Calculated properties

1. the product complex of the gas-phase protolysis Ti(N(CH3)2)4 + H2O2 → Ti(N(CH3)2)3(OOH) + HN(CH3)2, singlet: ωB97X-D3(BJ) Ti-N bond length (bond that breaks during the reaction) 3.52 Å, Mayer bond order for the titanium–nitrogen bond that undergoes cleavage in the reaction 0.04, H-O bond length (bond that breaks during the reaction) 3.03 Å, Mayer bond order for the hydrogen–oxygen bond that undergoes cleavage in the reaction 0.00, Ti–O distance (bond formed in the reaction) 1.89 Å, Ti-O Mayer bond order (bond formed by the reaction) 1.34
2. intermediate in the aqueous cleavage of the Ti-N bond of Ti(OOH)(OH)2-NHTi(OH)3 (a cluster model of titanium nitride in peroxide) by H3PO4, 3 further explicit waters, etchant at 1 mol/L, a path on which the metal first binds the new group; at this point: with the bond whole and a new group other than water on the metal: B3LYP-D4/C-PCM Ti–N distance to the leaving group 2.067 Å